First-principles data

Compound & Symmetry & Theory & Atomic volume [A^3/atom] \\
\hline
Ni3HgAlGa & Pmmm & PBEsol & 12.8 \\